GGA-PBEsol predicts that orthorhombic PdCoSi2 in Pmn21 has a D_calc of 7.098 g/cm^3, a mean nearest-neighbour distance of 2.307 Å, a lattice parameter a of 3.235 Å, a lattice parameter b of 5.369 Å, a lattice parameter c of 5.967 Å and a ⟨dNN⟩ (Co site, 10-fold coordination) of 2.551 Å.
GGA-PBE predicts that rhombohedral ordered SnS0.5Se0.5 in R-3m has a D_calc of 5.486 g/cm^3, a mean nearest-neighbour distance of 2.957 Å, a lattice parameter a of 4.211 Å, a lattice parameter c of 20.60 Å and a ⟨dNN⟩ (Sn site, 6-fold coordination) of 2.977 Å.
GGA-PBEsol gives B2 PdMn in Pm-3m (+3% biaxial strain in the (110) plane) a D_calc of 9.159 g/cm^3, a mean nearest-neighbour distance of 2.619 Å, a shortest Pd nearest-neighbour distance of 2.619 Å, a distance from Pd to its farthest first-shell neighbor of 2.720 Å and a lattice strain Δd/d0 of the (110) planes of -2.791 %.
GGA-PBE predicts that trigonal ScTaInC in P-3m1 (P3m1 ordering, 0% unlike pairs) has a D_calc of 8.573 g/cm^3 and a mean nearest-neighbour distance of 2.444 Å.
GGA-PBE predicts that rhombohedral ordered Ga3.5Al0.5NAs3 in R3m has a D_calc of 5.041 g/cm^3, a mean nearest-neighbour distance of 2.286 Å, a lattice parameter a of 3.860 Å, a lattice parameter c of 76.04 Å and a ⟨dNN⟩ (As site, 4-fold coordination) of 2.431 Å.
GGA-PBEsol gives BaY2CuO5 in Immm a D_calc of 6.291 g/cm^3, a mean nearest-neighbour distance of 2.212 Å, a lattice parameter a of 3.659 Å, a lattice parameter b of 5.734 Å, a lattice parameter c of 11.54 Å and a ⟨dNN⟩ (Cu site, 2-fold coordination) of 1.830 Å. In experiments on BaY2CuO5 (orthorhombic, Pnma), the density is 6.197 g/cm³.
DFT-LDA gives Fe4Co3Pd in P4/mmm (P4/mmm order with 50% unlike pairs) a D_calc of 9.979 g/cm^3 and a mean nearest-neighbour distance of 2.412 Å.
r2SCAN+rVV10 predicts that monoclinic ZrPtSe4 in C2/m has a D_calc of 6.950 g/cm^3, a mean nearest-neighbour distance of 2.576 Å, a lattice parameter a of 13.51 Å, a lattice parameter b of 3.746 Å, a lattice parameter c of 6.191 Å and an angle between the a and c axes of the conventional cell of 113.2 °.
r²SCAN gives tetragonal ordered KTa0.5Nb0.5O3 in P4/mmm a D_calc of 5.829 g/cm^3 and a lattice parameter a of 3.996 Å.
GGA-PBE predicts that cubic Co3Fe in Pm-3m has a D_calc of 8.694 g/cm^3, a mean nearest-neighbour distance of 2.505 Å, a lattice parameter a of 3.542 Å and a ⟨dNN⟩ (Co site, 12-fold coordination) of 2.505 Å.
GGA-PBEsol gives cubic magnesium in Im-3m a D_calc of 1.791 g/cm^3, a mean nearest-neighbour distance of 3.082 Å, a lattice parameter a of 3.559 Å and a ⟨dNN⟩ (Mg site, 8-fold coordination) of 3.082 Å. In the lab, Mg (phase not stated) shows a density of 1.74 g/cm³ (hexagonal).
GGA-PBEsol predicts that Ni2Ag3Al3 in P4mm has a D_calc of 7.559 g/cm^3, a mean nearest-neighbour distance of 2.571 Å, a lattice parameter a of 3.215 Å, a lattice parameter c of 11.09 Å and a mean distance between the Ag site and its first-shell neighbors of 2.701 Å.